Calculations on the (110) surface of TaNb2Mn3 (P4/mmm) (6.4 Å film) with DFT-HSE06 yield a calculated energy band gap of 0.0 eV.

With DFT-PBEsol, we obtain for the (110) surface of TiNb2Mo (Fm-3m) (4.5 Å film) a calculated energy band gap of 0.0 eV.

Calculations on a neutral Ti monovacancy (VTi) (site 2 of 3) in O13Rb2Ti6 (#12) (42-atom supercell) with DFT-PBEsol yield a total spin magnetic moment of the cell of 4 Bohr magnetons and a largest local magnetic moment (spin contribution) of 1.123 Bohr magnetons.

With AM05, we obtain for PtPd2Al (I4/mcm) a density of electronic states g(E) within roughly 0.4 eV on either side of the Fermi level of 0.590 states/eV per atom.

With DFT-HSE06, we obtain for a Pb substitutional on Al (PbAl) (site 2 of 3) in Al3As6B2In (#1) (1 out of 6) (remark: doubtful: it includes the strain energy of another functional's geometry) a substitutional energy of 2.7 eV.

Calculations on a neutral Ca monovacancy (VCa) in Ca3CoIn3Sn2 (#189) (27-atom supercell) with DFT-HSE06 yield a density of electronic states g(E) within roughly 0.4 eV on either side of the Fermi level of 0.359 states/eV per atom.

With HISS, we obtain for a (110) slab of AuNb5Pd4 (#123) (7.9-Å-thick slab) a calculated energy band gap of 0.0 eV.

With DFT-PBEsol, we obtain for a (010) slab of Ag2Se3Sn (#36) (3.7-Å-thick slab) an ionization potential (IP) of 5.1 eV.

With DFT-PBEsol, we obtain for neutral antisite Ga on the P sublattice (GaP) (next to 1 B) in Al2BGaP4 (#156) (32 atoms per supercell, pure elements as reference) a formation energy E_f of 2.1 eV.

Calculations on a vanadium substitutional on Ta (site 2 of 2) in C5Ta4Ti (#166) (1 out of 16) with DFT-PBEsol yield a substitutional energy of 0.5 eV.

With DFT-HSE06, we obtain for a Zn substitutional on Al (ZnAl) (12-fold site) in Al3Co3Ti2 (#99) (1 out of 12) a substitutional energy of 0.4 eV.

Calculations on a (100) slab of Ge4NbW (#12) (12.5-Å-thick slab) with SevenNet-l3i5 (machine-learned potential) yield a surface energy γ of 0.6 J/m².

With PET-MAD-S 1.6 (machine-learned potential), we obtain for Ga2SeSTe (Cc) an arithmetic mean of the Voigt and Reuss shear moduli of 20.55 GPa, an E_VRH of 50.05 GPa, a frequency of the highest optical mode at Γ in the computed cell of 348.9 cm⁻¹, an enthalpy of mixing ΔH_mix from the I41md end members Ga2Se2Te and Ga2S2Te of 0.842 meV atom⁻¹, a polycrystalline Poisson's ratio ν (Hill average) of 0.218 and a longitudinal sound speed in the polycrystalline material of 3.527 km s⁻¹.

With DFT-PBEsol, we obtain for Zr substituting for Ru in RuO2 (P42/mnm) (1 in 8) a substitutional energy of -5.9 eV.

With HISS+SOC, we obtain for a (110) slab of cubic BiRb3 (9.5-Å-thick slab) an electron work function of 2.6 eV.

Calculations on a Si substitutional on Ga (SiGa) in GaIn2P3 (#31) (1 out of 4) with DFT (LDA) yield a calculated maximum bandgap in the neighbourhood of the Fermi energy of 0.533 eV and a calculated electronic gap between occupied and empty levels of 0.000 eV.

Calculations on the (010) surface of Ti5TaCo6 (Cmmm) (18.8 Å film) with DFT-r2SCAN (remark: doubtful) yield a density of electronic states g(E) within roughly 0.2 eV on either side of the Fermi level of 0.665 states/eV per atom, a degree of spin polarisation around E_F of 56.74 % and a largest local magnetic moment (spin contribution) of 1.431 Bohr magnetons.

With r2SCAN+SOC, we obtain for a neutral Ag monovacancy (VAg) (site 1 of 5) in Ag12GaSn3 (#123) (32-atom supercell) a density of electronic states g(E) within roughly 0.4 eV on either side of the Fermi level of 0.307 states/eV per atom.

With DFT-HSE06, we obtain for the (001) surface of NbVMo3 (Cmcm) (8.8 Å film) (remark: doubtful: it includes the strain energy of another functional's geometry) a surface energy γ of 2.9 J/m².

Calculations on the (001) surface of PtO2 (Pa-3) (12.3 Å film) with DFT-PBEsol yield a surface energy γ of 1.6 J/m².

Calculations on Ga4In8P3Sb9 (#42) with DFT-HSE06 yield a calculated energy band gap of 0.4 eV.

With r2SCAN-L, we obtain for a neutral Pd monovacancy (VPd) in Al5PdRh4 (#123) (40-atom supercell) a density of electronic states g(E) within roughly 0.4 eV on either side of the Fermi level of 0.305 states/eV per atom.

Calculations on the (010) surface of MoCr (Cmmm) (12.8 Å film) with DFT (LDA) yield an electron work function of 4.5 eV.

Calculations on α-cristobalite O2Si with LAK yield a median photon energy of the optical transitions of 14.35 eV.